Simulation summary

| Formula | Case | Method | Remark | A_iso(²⁹Si) [MHz] | ²⁹Si anisotropic HFCC A_aniso (A∥ = A_iso + 2A_aniso) [MHz] |
|---|---|---|---|---|---|
| 4H-silicon carbide | chlorine-scandium pair (Cl_C–Sc_Si), 4H polytype, charge +1, spin 1/2, on the quasi-cubic site of C and the quasi-cubic site of Si, about Cs symmetry, nucleus: Si with 4 C at 1.89 to 1.90 Å and 1 Si at 2.61 Å, 2.61 Å from the atom with the most spin, mean of 2 alike | r2SCAN on HSE06 geometries | the isotropic part lacks core polarization | -12.3 | -1.74 |